Simulation summary

hybrid DFT (HSE06) gives tetragonal Rh5Cd (P4/mmm) (-1.2% strain applied along the [110] axis) a volume of 14.3 Å³/atom.
PET-OMat-S (machine-learned potential) predicts that orthorhombic LaCoPt2Al2 (Cccm) has a volume of 17.5 Å³/atom.
DFT (r2SCAN) predicts that orthorhombic ordered Al0.5In0.5N (Pmn2_1) has a volume of 12.7 Å³/atom.
DFT (r2SCAN) gives monoclinic NaLiZnSeS (Cm) a volume of 19.5 Å³/atom.